Compound	Space group	Case	Method	Remark	Result
Na4BiNb3O12	R-3	-	r2SCAN meta-GGA	-	formation energy -2.35 eV per atom
NaAgSnTe2	Pnma	-	r²SCAN+rVV10	-	magnetic moment 0.00 μB per atom
Ni7MnO8	Fm-3m	hydrogen at an interstitial site	r²SCAN+U	-	binding energy of one added H atom -2.15 eV; volume that one added H atom takes up 4.9 Å³; change of the cell's net moment with one H atom added 1 μB
NaGdOs3Si3	P4/nmm	-	r2SCAN meta-GGA	-	density 9.83 g/cm³; energy above competing phases 84 meV/atom; cohesive energy 5.92 eV/atom; states at Fermi level 0.26 per eV per atom
HfNi2Cd3	Fd-3m	-	r2SCAN meta-GGA	-	formation energy -0.18 eV per atom
MgHfSe3	P6322	-	r2SCAN meta-GGA	-	volume 23.2 Å³ per atom
Hg(NO3)2	P-3	(0001) surface plane	r²SCAN+D4	-	ionization energy 7.36 eV
PbCu16Zn8Si7Te32	P-42m	-	HSEsol	-	formation energy -0.29 eV per atom
orthorhombic BaCeO3	Pnma	-	r2SCAN meta-GGA	-	bulk modulus 120 GPa
GdAg12Cd5InSn5Te12Se12	C2	-	r²SCAN+rVV10	the magnetic order is undecided	magnetic moment 0.15 μB per atom
Ba2PdGeO6	Fm-3m	-	r²SCAN+rVV10	-	volume 12.5 Å³ per atom
BaSrTh2Sc4Pt2Ge2N2	Pmma	-	r2SCAN meta-GGA	-	surface energy of the lowest termination of the easiest face 0.30 J/m²; work function of the lowest termination of the easiest face 1.59 eV
TcIn15Al16Sb31Te	Cm	-	r²SCAN+rVV10	-	bulk modulus 52 GPa
GaAlSbAs	R3m	(11-20) surface plane	r²SCAN+rVV10	-	surface energy 0.70 J/m²
Mn5O8	C2/m	(100) surface plane	r2SCAN meta-GGA	-	ionization energy 4.36 eV
AgAuTeS3	P21/m	-	HSE06 hybrid DFT	-	theoretical least direct gap 1.36 eV; theoretical band gap with spin-orbit coupling 0.52 eV